Simulation summary

1. Ti3WC3N (space group R3m): rev-vdW-DF2 (remark: doubtful: it includes the strain energy of another functional's geometry) ΔEf -0.98 eV per atom
2. Zr4InGa (space group C2/m): r2SCAN+SOC ΔEf -0.36 eV per atom
3. Ga6N5As (space group P31m): r2SCAN+D3(BJ) ΔEf -0.50 eV per atom
4. Sr3Ti2SnO9 (space group P-3m1): r2SCAN+rVV10 ΔEf -3.20 eV per atom
5. Ba2Cu2In (space group Immm): DFT-PBEsol ΔEf -0.14 eV per atom
6. In2H2I3Br (space group Fmm2): PET-OMat-S (machine-learned potential) ΔEf -0.40 eV per atom
7. RbKNaRhH6 (space group P3m1): DFT-HSE06 ΔEf -0.42 eV per atom
8. BaLaPt2Bi2 (space group P-3m1): WC (remark: doubtful: it includes the strain energy of another functional's geometry) ΔEf -0.86 eV per atom